With DFT-PBEsol, we obtain for Mg$_2$Cd$_2$HgSe$_5$ (R3m) a mean atomic volume of 27.6 Å3/atom.